DFT results

We ran GGA-PBEsol on Ta2Si (Pnma) and found that its density of states within about 0.4 eV of the Fermi energy is 0.366 states/eV per atom. When cubic BaF2 (Fm-3m) is calculated with DSH, the calculated largest energy gap near the Fermi level is 12.27 eV and the calculated ε(lowest unoccupied) − ε(highest occupied) is 12.27 eV. Experiment gives BaF2 (Fm-3m) a band gap of 11.0 eV (cubic fluorite). We ran MS1 on the (110) facet of TaCuZn2 (P4/mmm) (3.9 Å film) and found that its density of states within about 0.2 eV of the Fermi energy is 0.585 states/eV per atom. We ran HSE on La2IrRhAu (Pm) and found that its density of states within about 0.4 eV of the Fermi energy is 0.485 states/eV per atom and its excess enthalpy over a mechanical mixture of Cmmm La2Rh2Au and Cmmm La2Ir2Au is 8.019 meV per atom. We ran HSE on a film with its surfaces parallel to the (11-20) planes of MgHfAs2 (about 8 Å thick (on the ordered crystal's own axes), with Sb for the outermost As) (remark: doubtful: this k-mesh is coarse for a metal) and found that its WF is 4.47 eV. We ran r²SCAN on a neutral missing fluorine atom in AgF3 (Im-3) (32-atom cell) and found that its average displacement of first-nearest-neighbor atoms away from the defect site is -0.035 Å and its maximum atomic displacement in the host lattice is 0.248 Å. When FeCoPt (Cmcm) is calculated with r²SCAN, the total magnetic moment per atom is 1.72 μB/atom. When the (010) surface of KNaTl2O2 (Cm) (7.1 Å film) is calculated with WC, the calculated VBM–CBM gap is 1.61 eV. When a neutral missing arsenic atom (site 2 of 3) in Ga5AlP3As3 (P3m1) (36-atom cell, from the pure elements) is calculated with GGA-PBEsol (remark: doubtful), the formation enthalpy is 3.05 eV. When the (001) facet of NaRuBi2O6 (P21/c) (8.0 Å film) is calculated with r²SCAN (remark: not the ground state), the surface energy is 0.76 J/m2. When AuCuSn2 (R-3) is calculated with HSE (remark: doubtful: it includes the strain energy of another functional's geometry), the formation energy per atom is -0.07 eV/atom. We ran HSE on a sheet of PdGeS3 (Cmc21) (2 layers) and found that its calculated direct band gap is 2.235 eV.